{"compound": "Zr3Rh2PdAlIn2", "space_group": "Amm2", "system": "-1% biaxial strain in the (001) plane", "method": "r2SCAN", "distance from aluminum to the furthest atom in its first coordination sphere [Å]": 3.100, "strain along the (001) plane normal [%]": 0.983}
{"compound": "Zr2Al3", "space_group": "Fdd2", "method": "r2SCAN", "distance from aluminum to the furthest atom in its first coordination sphere [Å]": 3.485}
{"compound": "WTa₂Al₈", "space_group": "C2/m", "system": "uniaxially strained by -1% along [001]", "method": "r2SCAN", "distance from aluminum to the furthest atom in its first coordination sphere [Å]": 2.939, "average Poisson strain [%]": 0.299}
{"compound": "Ag₇Al", "space_group": "Fmmm", "method": "r2SCAN", "distance from aluminum to the furthest atom in its first coordination sphere [Å]": 2.894}
{"compound": "Rb₂Al₂Se₃S", "space_group": "P1", "method": "HSE06", "distance from aluminum to the furthest atom in its first coordination sphere [Å]": 2.397}
{"compound": "In₃AlGaP₂As₃", "space_group": "Pm", "system": "uniaxially strained by -2.4% along [001]", "method": "HSE06", "distance from aluminum to the furthest atom in its first coordination sphere [Å]": 2.504, "average Poisson strain [%]": 0.577}
{"compound": "GaAlS₃", "space_group": "Cmc2₁", "system": "(010) plane strained biaxially by -1.5%", "method": "HSE06+D3", "distance from aluminum to the furthest atom in its first coordination sphere [Å]": 2.460, "strain along the (010) plane normal [%]": 0.993}
{"compound": "In₅AlP₅Sb", "space_group": "Pmm2", "system": "uniaxially strained by -1% along [100]", "method": "r2SCAN", "distance from aluminum to the furthest atom in its first coordination sphere [Å]": 2.427, "average Poisson strain [%]": 0.273}